Simulation summary

| formula | space group | system | functional | remark | result |
|---|---|---|---|---|---|
| LuPtSn(10-10) surface | P-62m, no. 189 | film thickness 6.4 Å | vdW-DF2 | - | average DOS within approximately ±0.2 eV of the Fermi level 0.722 states/eV per atom |
| Ga3NAsSb | Imm2 | (010) surface, 9.8 Å film | GGA-PBEsol | - | average DOS within approximately ±0.2 eV of the Fermi level 0.185 states/eV per atom |
| GaIn8Pt3(111) surface | Pm-3m, no. 221 | film thickness 11.1 Å | r²SCAN+SOC | doubtful | average DOS within approximately ±0.2 eV of the Fermi level 0.415 states/eV per atom |
| ZrMnGe | - | (001) film, about 14 Å thick (on the ordered crystal's own axes), with Ta for the outermost Zr | HSEsol | - | average DOS within approximately ±0.2 eV of the Fermi level 0.349 states/eV per atom; spin polarization around the Fermi energy -0.43 %; maximum local spin moment 2.932 Bohr magnetons |
| MgB2 | - | (10-11) film, about 11 Å thick | LDA | - | average DOS within approximately ±0.2 eV of the Fermi level 0.272 states/eV per atom |
| Nb2Ta5 | - | (101) slab, ~10 Å slab cut parallel to {710} of the cubic parent structure, with V occupying the outermost Ta sites | HSE | - | average DOS within approximately ±0.2 eV of the Fermi level 0.788 states/eV per atom |
| Al4AuSc5 | P4/mmm, no. 123 | - | HSE | doubtful | average DOS within approximately ±0.2 eV of the Fermi level 0.417 states/eV per atom |
| Ba4Ca2Sr3 | C2/m, no. 12 | - | HISS+SOC | - | average DOS within approximately ±0.2 eV of the Fermi level 1.242 states/eV per atom |
| Cu4Pd4Pt(001) surface | I4/mmm, no. 139 | film thickness 5.6 Å | HSEsol | - | average DOS within approximately ±0.2 eV of the Fermi level 0.289 states/eV per atom |
| Fe7Si(100) surface | I4/mmm, no. 139 | film thickness 9.8 Å | GGA-PBEsol | - | average DOS within approximately ±0.2 eV of the Fermi level 0.962 states/eV per atom; spin polarization around the Fermi energy -0.71 %; maximum local spin moment 2.537 Bohr magnetons |
| IrLa2(10-10) surface | P-3m1, no. 164 | film thickness 3.6 Å | rev-vdW-DF2 | - | average DOS within approximately ±0.2 eV of the Fermi level 1.831 states/eV per atom |
| Ca5Mg4Y(101) surface | P4/mmm, no. 123 | film thickness 11.4 Å | r²SCAN | - | average DOS within approximately ±0.2 eV of the Fermi level 1.093 states/eV per atom |
| AgMo5(100) surface | P2/m, no. 10 | film thickness 5.3 Å | GGA-PBEsol | - | average DOS within approximately ±0.2 eV of the Fermi level 0.847 states/eV per atom |
| La3PSe2 | Immm | (001) surface, 6.4 Å film | HSEsol | - | average DOS within approximately ±0.2 eV of the Fermi level 0.287 states/eV per atom |
| MoPtRh(110) surface | I4mm, no. 107 | film thickness 9.7 Å | GGA-PBEsol | - | average DOS within approximately ±0.2 eV of the Fermi level 1.068 states/eV per atom |
| CuGeU | P-6m2, no. 187 | - | LDA+SOC | - | average DOS within approximately ±0.2 eV of the Fermi level 2.730 states/eV per atom; maximum local spin moment 1.423 Bohr magnetons; magnitude of the largest atomic orbital magnetic moment 2.296 Bohr magnetons |